DFT results

compound & symmetry & functional & result \\
\hline
Zn$_6$Sc$_5$Ca & No. 71 & r²SCAN & Im ε$_{inter}$ at ħω = 0.5 eV 40; Im ε$_{inter}$ at ħω = 0.75 eV 18; Im ε$_{inter}$ at ħω = 1 eV 12; Im ε$_{inter}$ at ħω = 1.25 eV 14; Im ε$_{inter}$ at ħω = 1.5 eV 15; Im ε$_{inter}$ at ħω = 2 eV 16 \\
Sn$_4$Zn$_4$La$_3$ & No. 71 & r²SCAN & Im ε$_{inter}$ at ħω = 3 eV 18; Im ε$_{inter}$ at ħω = 5 eV 7.8 \\